DFT results

Task: estimate the r2SCAN on HSE06 geometries result for an oxygen dopant on a phosphorus site next to a silicon dopant on a gallium site in zinc-blende gallium monophosphide (charge -1, spin 1/2, about C1 symmetry, nucleus: P with 4 Ga at 2.35 to 2.57 Å, 2.57 Å from the atom with the most spin) (remark: this charge is never the stable one; the isotropic part lacks core polarization).
Answer: ³¹P Fermi contact hyperfine constant 240 MHz and ³¹P anisotropic hyperfine coupling constant b (A∥ = a + 2b) 6.39 MHz

Q: What does r2SCAN on HSE06 geometries give for a nitrogen dopant on a phosphorus site next to an indium vacancy in cubic indium monophosphide [F-43m, no. 216] (charge -2, spin 1/2, about Cs symmetry, nucleus: P with 3 In at 2.52 to 2.53 Å, 3.99 Å from the atom with the most spin, mean of 2 alike) (remark: the isotropic part lacks core polarization)?
A: The ³¹P Fermi contact hyperfine constant is 72.6 MHz and the ³¹P anisotropic hyperfine coupling constant b (A∥ = a + 2b) is 8.04 MHz.